DFT results

Zn5Se4Te (space group I-4m2, No. 119), +3% [110]/[001] shear strain
functional: Stillinger-Weber (force field)
energy relative to the unstrained cell: 2.161 meV/atom
shear stress: 0.973 GPa